- anti-CdI2-type Ti2O (P-3m1): r²SCAN+rVV10, from the optical spectrum free-carrier plasma energy 3.83 eV